Simulation summary

Ti2CaSrO6 (space group #146) | MS-B86bl | excess enthalpy over a mechanical mixture of R-3 CaTiO3 and R-3 SrTiO3: 0.837 meV atom⁻¹